Simulation summary

HSE06 hybrid DFT gives AlO7Si2Y (C2, monoclinic) a theoretical band gap Eg of 6.60 eV.
DFT (PBEsol) predicts that C2VW (Pmm2, orthorhombic) has an atomic volume of 9.7 Å3/atom.